- CdI2-type HfSe2, two-dimensional (2D) nanosheet, 1 layer: PBE+D3(BJ) valence band maximum below the vacuum level 5.47 eV
- Ge3Sn (No. 160): PBE+D3 (remark: doubtful: it includes the strain energy of another functional's geometry) formation energy per atom 0.06 eV per atom
- tetragonal AsGe(100) slab, 13.1 Å film: r²SCAN (remark: doubtful: it includes the strain energy of another functional's geometry) surface formation energy 0.64 J/m²
- HfLiNaO6W (No. 146): PBE mean atomic volume 11.8 Å^3/atom
- Co3GePdSi3 (No. 146): r²SCAN formation energy per atom -0.28 eV per atom
- GeSi(001) slab (No. 15), 13.9 Å film, hydrogen-capped: PBEsol electron affinity (EA) 3.82 eV
- SiTi (No. 65), substitutional Hf on the Ti site, 12.5% Hf: TPSS D(E) averaged from about 0.4 eV below to about 0.4 eV above E_F 0.586 states/eV per atom
- As2BaMnNb(100) slab (No. 119), 8.0 Å film: PBEsol (remark: doubtful) D(E) averaged from about 0.2 eV below to about 0.2 eV above E_F 0.444 states/eV per atom, spin polarization around the Fermi energy -52.88 %
- CGe6Si(11-20) slab (No. 156), 5.7 Å film: LDA D(E) averaged from about 0.2 eV below to about 0.2 eV above E_F 0.382 states/eV per atom
- Al2GaAs3 (Imm2), (010) surface, 12.2 Å film: RPBE (remark: doubtful: it includes the strain energy of another functional's geometry) surface formation energy 0.67 J/m²
- CdHgSTe(11-20) slab (No. 160), 6.6 Å film: HSE06 calculated lowest direct band-gap energy E_dir 1.808 eV
- rocksalt LaSb(001) slab (No. 225), 6.5 Å film: MACE-MPA-0 (machine-learned potential) surface formation energy 0.47 J/m²